When an S vacancy with added 2 H near the interface of amorphous HfO2 on monolayer MoS2 (1.5 Å into the monolayer MoS2 from interface 1) is calculated with HSE06+D3(BJ) (remark: one site in one model; the passivant doesn't stay bonded at the defect; its depth differs with its charge; this method missed its lab check), the isotropic hyperfine coupling constant A_iso of the 95Mo nucleus with the most spin density, charge state +3 is -24.3 MHz.